Computed values

Compound; Space group; System; Theory; Mean electron mass [m_e]
ordered Ge0.5Si0.5O2; #150; at 6 GPa; SCAN; 0.53
Hg1 S6 Zn5; #156; on the lattice of Cd5HgS6; GLLB-SC; 0.14
In1 N4 Sc2 Y1; #160; -3.6% biaxial strain in the (0001) plane, other dimensions held; DFT (r2SCAN); 0.40
α-quartz germanium(IV) oxide; #154; -; mBJ; 0.55